First-principles data

crystal; space group; case; method; remark; result
(111) surface of silicon with every outermost atom terminated by a single hydrogen atom; -; etch step (*Si)SiH(OH)2 + HCl(g) → *SiH + SiHCl(OH)2(g) (HCl breaking the last Si-Si back bond), simulation box with 1.15 nm² in-plane area; HSE06-D3(BJ)//r²SCAN+rVV10 with a ωB97M-V cluster correction; r2SCAN+rVV10 missed its lab check on barriers; "E_a (from the adsorbed state) 1.46 eV; TS energy relative to isolated reactants 1.19 eV; E(TS) − E(adsorbed products) 2.32 eV"
polar orthorhombic Pca2₁ HfO2 with Al on an Hf site paired with a vacant O site at the 180° domain wall on (010); -; Pbca-type wall reversing the tetragonal pattern but keeping polar-layer registry, q = +1 complex involving a 3-coordinate O site, at (0, 0, 0) and (0.25, -0.25, -0.25) in the paraelectric parent cell, one per 53 Å² of wall, switching path with O going through the cation plane; PBEsol on r²SCAN+rVV10 geometries; not checked against measurements; E_b of the pristine domain wall (same wall area) 0.806 eV
gaseous SnMe2Br2⁻; -; doublet, anion of: dibromodimethyltin; ωB97X-D3(BJ); -; E_ZPE 1.980 eV
perfect crystal of fcc Rh; -; smallest cell, too small to slip, elongated along the normal to (111) at 0 K without lateral cell relaxation or shear, tensile stress counted positive; RPBE; -; normal traction at 30% strain 31.8 GPa
polar orthorhombic ZrO2 (space group 29) with a cation-site Ce fraction of 6.25%; -; uniform cation-plane-crossing switching path through Pbcm (oxygen crosses), (001) film, ε_biax = -2%, one quasirandom Zr30Ce2O64 cell; HSE06 on r²SCAN+rVV10 geometries; not checked against measurements; ferroelectric switching barrier 141.7 meV per formula unit
Ta(NH3)F* → TaF* + NH3* on TaN(10-11) (ε phase, N-term.); -; -; harmonic transition-state theory on optB88-vdW//rev-vdW-DF2; "the same calculation in rev-vdW-DF2 missed its lab check on barriers; the barrier may be too low, as DFT didn't follow the whole path; the saddle is mainly another motion than the bond's breaking"; "log10 of the rate constant of the forward reaction in s⁻¹ at 200 °C 9.0; log10 of the rate constant of the forward reaction in s⁻¹ at 300 °C 9.7; log10 of the rate constant of the forward reaction in s⁻¹ at 400 °C 10.1; log10(k_rev/s⁻¹) at 300 °C, per site at unit coverages 6.0"
the gas-phase protolysis Pt(MeCp)(CH3)3 + HN(CH3)2 → Pt(N(CH3)2)(MeCp)(CH3)2 + CH4; -; -; r²SCAN-D4//ωB97X-D3(BJ); the same calculation in ωB97M-V missed its lab check on transition metals' reaction enthalpies; enthalpy change from reactants to products at 298 K 11.1 kJ/mol
Ag segregant at the Ti-terminated Mo(110)/TiN(111) coincidence interface; -; areal solute density 1/0.98 nm⁻², commensurate 14:13 surface cells, θ = 0.8°, ε(TiN) = 0.2%, -2.7%; RPBE; "the same calculation in r2SCAN missed its lab check; an idealized interface, with no sites tried inside the TiN"; change in Griffith work of interfacial separation per solute atom (Rice-Wang, negative if embrittling), solute on the TiN fracture surface -1.70 eV
transition state for the gas-phase protolysis reaction AlF3 + H2O2 → Al(OOH)F2 + HF; -; along the singlet reaction coordinate; ωB97X-D3(BJ); -; "breaking Al–F bond length 2.00 Å; Mayer bond order of the breaking Al–F bond 0.40; breaking H–O bond length 1.97 Å; Mayer bond order of the breaking H–O bond 0.04; forming Al–O bond length 1.76 Å; forming-bond Al-O Mayer BO 1.04"
gas-phase reaction Hf(NMe2)3(Me-amd) → Hf(NMe2)3 + Me-amd; -; Me-amd: N,N'-dimethylacetamidinato; ωB97M-V//PBE0-D3(BJ); not checked against measurements; "bond dissociation enthalpy at 298 K 476.8 kJ/mol; ΔG_rxn at 298 K and 1 bar 419 kJ/mol; ΔG_rxn at 500 K and 1 bar 378 kJ/mol; ΔG_rxn at 700 K and 1 bar 337 kJ/mol"
doubly H-occupied O vacancy in amorphous indium gallium zinc oxide (In:Ga:Zn = 1:3:6); -; averaged over sites; DFT (r2SCAN); "a learned potential made the glass; not checked against measurements"; "ΔE_fill per H from H2 gas, empty vacancy q = 0, filled vacancy q = 0, E_F at CBM (negative = energetically favourable) 0.03 eV; ΔE_fill per H from H2 gas, empty vacancy q = +2, filled vacancy q = 0, E_F at CBM (negative = energetically favourable) 0.04 eV"
reduced-density amorphous InGaZnO4 (ρ = 5.53 g cm⁻³); -; "Ga atom (bonded to 4 O; 3.72 Å from the defect) at interstitial H (charge -1; as a hydroxyl; nearest metals Ga at 2.4 Å, Zn at 2.5 Å, Zn at 2.5 Å, Zn at 2.9 Å and Ga at 3.1 Å)"; DFT (r2SCAN); "such values missed their lab check; a learned potential made the glass; it may ionize in a larger cell; metals trap two of the electrons, and in HSE06 such forms are almost never as stable as charge +1; includes a lasting rearrangement of the glass"; "⁷¹Ga C_Q 15.6 MHz; η_Q 0.52"
gas-phase dissociation ZnEt(OSiMe3)⁻ → Zn(OSiMe3) + C2H5⁻; -; -; ωB97M-V//ωB97X-D3(BJ); "not checked against measurements; the ion is at best metastable"; dissociation energy (T = 0 K) 3.24 eV
O interstitial in amorphous In-Ga-Zn-O (In:Ga:Zn = 4:2:3); -; at a site where it rests at charge 0 as a peroxide ion, with O bonded to Zn at 1.91 Å, Zn at 2.05 Å, and O bonded to In at 2.13 Å, In at 2.28 Å, In at 2.52 Å; DFT (r2SCAN); "a learned potential made the glass; not checked against measurements, and a related check on crystals missed; a single hole may be bound too weakly; one site in one model"; "charge-state transition level (0/-) under the CBM -0.22 eV; charge-state transition level (-/2-) under the CBM 0.78 eV; acceptor ionization energy (0/-) 1.25 eV; charge-state transition level (-/2-) referenced to the VBM 0.25 eV"
(110) cubic SiC surface; F-43m; 18.5 Å thick slab, relaxed (1×1) surface cell, cleaved between planes 1.54 Å apart, both surfaces terminated by Si and C, C atom 1.51 Å below the topmost atom; DFT (r2SCAN); -; "outward displacement from the ideal bulk position 0.02 Å; in-plane shift Δr_∥ from the bulk lattice site 0.03 Å; Bader charge -2.74 e; d_min(C-Si) 1.843 Å"
phosphosilicate glass with one P to eight Si (modelled as Si32P4O74); -; reaction P-O + HF → P-F + H-O of one molecule with one P-O bond, at one 1.57 Å bond picked as typical, with the attacked P bonded to 4 O, and the leaving O to 1 P and 1 Si at an angle of 132° to the bond; r²SCAN+rVV10; the glass is a bond-switching model; "ZPE(pre-reaction complex) − ZPE(free molecule) − ZPE(empty glass) 0.08 eV; zero-point energy correction to the reaction energy (relative to the free gas and the empty glass) 0.11 eV"